Simulation summary

| crystal | space group | case | method | remark | result | measured |
|---|---|---|---|---|---|---|
| antiperovskite Na3OCl | - | biaxial ε∥ = +2%, (111) plane | GW (G0W0 from PBEsol) | - | calculated direct band gap 3.963 eV | - |
| Zn4ReGa | F-43m | - | MACE-MPA-0 (machine-learned potential) | - | E_form 0.29 eV atom⁻¹ | - |
| Bi2GaInS6 | P-6m2 | +3% uniaxial strain along [0001], other dimensions held | PBEsol | - | ⟨dNN⟩ 2.575 Å; min. In–1NN distance 2.454 Å; longest In bond length in the first coordination shell 2.680 Å | - |
| Mg3Zn4O7 | R3m | R3m order with 14% unlike pairs | rigid-ion Morse (force field) | - | atomic volume 11.8 A^3/atom | - |
| ordered Sn0.5Ge0.5 | Imm2 | uniaxially strained by +1.2% along [010] | PBEsol | - | atomic volume 28.8 A^3/atom | - |
| CoNi4Si10 | R-3m | +2% uniaxial strain along [0001] | r²SCAN+rVV10 | - | calculated bandgap 0.00 eV | - |
| cubic barium titanium oxide | - | - | PBE | - | average electron effective mass 0.58 mₑ | BaTiO3 (P4mm): electron mass = 6.5 m_e |
| PdTe (palladium monotelluride) | R-3m | - | rev-vdW-DF2 | - | crystal density 8.535 g/cm³; ⟨dNN⟩ 2.628 Å; unit-cell edge length a 4.019 Å; c 19.53 Å; avg. NN distance at the Pd site (6 neighbors) 2.664 Å | PdTe (kotulskite, nickeline type, P63/mmc): density = 9.18 g/cm³ |
| low clinoenstatite magnesium metasilicate | - | biaxial ε∥ = -1.6%, (010) plane | r2SCAN | - | longest O bond length in the first coordination shell 1.677 Å; εzz (z normal to the (010) plane) 1.277 % | - |
| Hf2Zr2GeO10 | R-3m | - | PBEsol | - | hole effective mass mh* harmonically averaged over directions 1.301 mₑ | - |
| PtPd5Ge2Si | Pm | uniaxially strained by -1% along [100] | PET-OMat-S (machine-learned potential) | - | strain-induced change in total energy 0.445 meV per atom; σ_uniaxial (tensile > 0) -0.972 GPa | - |
| NiAuSi4 | P4/mmm | P = 6 GPa | revPBE | doubtful | DOS within ~0.2 eV of EF 0.358 states/eV per atom | - |